PBEsol run on hexagonal NbSi2, (0001) facet, 6.6 Å thick finished: nearest-neighbor distance averaged over all atoms = 2.582 angstrom, vertical distance between the film's topmost and bottommost nuclei = 4.460 angstrom, minimum nearest-neighbour distance = 2.553 angstrom